First-principles data

Crystal  Space group  Case  Functional  Remark  Result
Ru(CH3)Cp(CO)2 adsorbed on Ru(0001)  -  -  optB88-vdW//rev-vdW-DF2  the same calculation in rev-vdW-DF2 missed its lab check on binding energies  ΔG of adsorption at 200 °C and a pressure of 10 Pa, harmonic adsorbate model -1.19 eV; ΔG of adsorption at 300 °C and a pressure of 10 Pa, harmonic adsorbate model -0.88 eV; ΔG of adsorption at 400 °C and a pressure of 10 Pa, harmonic adsorbate model -0.57 eV
alpha-quartz silica  P3_221  point defect Cu_{i}, charge 0, spin 1/2, about C2 symmetry, nucleus: O with 2 Si at 1.60 to 1.71 Å, 2.5 Å from the atom with the most spin, mean of 2 alike  DD-PBE0 on HSE06 geometries  this charge is never the stable one  ¹⁷O hyperfine coupling (Axx + Ayy + Azz)/3 -137 MHz; A_dip(¹⁷O) (A∥ = A_iso + 2A_dip) -24.5 MHz; ¹⁷O quadrupolar coupling constant CQ -4.78 MHz; Voronoi spin population of the atom 0.153 electrons
low-density amorphous InGaZnO4 (5.53 g/cm³)  -  Zn atom (bonded to 4 O; 3.84 Å from the defect) at an O vacancy (charge +2; the missing O was bonded to 1 In and 3 Zn; nearest metals Zn at 2.1 Å, In at 2.2 Å, Zn at 2.7 Å, Zn at 2.8 Å and Ga at 3.3 Å)  LAK on r2SCAN geometries  such values missed their lab check; a learned potential made the glass  C_Q(⁶⁷Zn) -16.2 MHz
diamond (carbon)  -  point defect Na_{C}, charge +1, 2 unpaired electrons, no free-carrier scattering, 1e20 defects/cm³, 300 K, relaxation-time approximation  HSE06 (partly with r2SCAN force constants) + T-matrix and Boltzmann transport  the same calculation in r2SCAN missed its lab check on dopants that give free carriers; leaves out scattering by the defect's spin or reorientation; rough, as its spin state depends on the k-points  50% accumulation frequency of the lattice thermal conductivity 8.4 THz; phonon MFP Λ at κ_cum/κL = 50% 330 nm
baddeleyite (zirconia)  -  point defect Cu_{Zr}, charge -3, atom: Zr with 7 O at 1.95 to 2.32 Å, 4.1 Å from the defect  r2SCAN ΔSCF  such values missed their lab check, which had only other elements  Zr 3d initial-state CLS vs. defect-free bulk -0.80 eV
zinc-blende BP  F-43m  La on B's site  HSE  not converged with the cell's size  ZPL energy for electron capture by the +1 charge state 1.41 eV
Ti(N(CH3)2)2(NH2) adsorbed on N/Ti-terminated TiN(100)  -  -  RPBE//rev-vdW-DF2  the same calculation in rev-vdW-DF2 missed its lab check  formation energy relative to Ti(s), CH4(g), NH3(g) and H2(g) 3.41 eV
amorphous gallium zinc oxide (5:1 Ga:Zn) with one O replaced by N  -  at an O site originally bonded to Ga at 1.83 Å, Ga at 1.86 Å, Ga at 1.93 Å  HSE  a learned potential made the glass; not checked against measurements, and a related check on crystals missed; the RPA puts such levels lower in energy; one site in one model; includes a lasting rearrangement of the glass  transition level ε(1+/1−) measured down from the CBM 1.50 eV
Si–Cl bond-breaking reaction of SiCl3-Cl with HF in water  -  3 further explicit waters, etchant at 1 mol/L, associative path  DLPNO-CCSD(T)/CBS//B3LYP-D4 plus ωB97M-V/SMD solvation  this method missed its lab check  Gibbs free energy barrier at 25 °C (largest rise from the reactants or any preceding minimum) 68.9 kJ mol⁻¹; log₁₀(k_TST/s⁻¹) per bond (25 °C, [etchant] = 1 M) 0.7
β-Ga2O3  C2/m  interstitial Fe  DD-RSH-CAM  a lower state may be missing; a further charge may be stable; this method missed its lab check  lowest stable net charge 0.00 e
polar orthorhombic (Pca21) Hf0.5Zr0.5O2 with La on 6.25% of the cation sites, Ce on 3.12% of the cation sites and compensating vacancies on 1.56% of the O sites  -  stress-free, one quasi-random Zr15Hf14La2CeO63 cell  GGA-PBEsol  not checked against measurements  ε∞ (mean) 5.38
Cu monomer on W(110) with a quarter of the first-layer atoms replaced by Pb  -  -  GGA-PBEsol  not checked against measurements; the added element's arrangement is assumed  ΔE_hop, easy direction 0.870 eV